{"formula": "perovskite MnTbO₃", "xc": "revPBE", "remark": "the highest polar mode's", "TO phonon at Γ [cm⁻¹]": 532}
{"formula": "Mn3O4", "sg": "I41/amd", "xc": "revPBE", "remark": "the highest polar mode's", "TO phonon at Γ [cm⁻¹]": 544}
{"formula": "CdSiP2", "sg": "I-42d", "xc": "B3LYP", "remark": "the highest polar mode's", "TO phonon at Γ [cm⁻¹]": 462}
{"formula": "1T-PtS₂", "xc": "B3LYP", "remark": "it relaxed far from the starting structure; the highest polar mode's", "TO phonon at Γ [cm⁻¹]": 332}
{"formula": "alpha-CsCl", "xc": "PET-OMAD, harmonic, on a structure that the potential relaxed and DFT didn't", "TO phonon at Γ [cm⁻¹]": 90.9, "observed": "zone-centre TO phonon 99 cm⁻¹ (infrared reflectivity oscillator fit)"}
{"formula": "xenotime TbPO₄", "xc": "PBE", "remark": "the highest polar mode's", "TO phonon at Γ [cm⁻¹]": 1008}
{"formula": "anatase TiO₂", "xc": "PBE+D3", "remark": "the highest polar mode's", "TO phonon at Γ [cm⁻¹]": 415}
{"formula": "Cs2HfF6", "sg": "P-3m1", "xc": "r2SCAN", "remark": "the highest polar mode's", "TO phonon at Γ [cm⁻¹]": 478}
{"formula": "lithium zirconium fluoride Li₂ZrF₆", "sg": "P3̄1m", "xc": "PBE0", "remark": "the highest polar mode's", "TO phonon at Γ [cm⁻¹]": 492}
{"formula": "cubic BaZrO3", "sg": "Pm-3m", "xc": "PBEsol", "remark": "the highest polar mode's", "TO phonon at Γ [cm⁻¹]": 502}
{"formula": "rock-salt TiN", "sg": "Fm-3m", "xc": "vdW-DF-cx", "TO phonon at Γ [cm⁻¹]": 537}
{"formula": "pyrochlore Hf₂La₂O₇", "sg": "Fd3̄m", "xc": "BLYP", "remark": "the highest polar mode's", "TO phonon at Γ [cm⁻¹]": 463}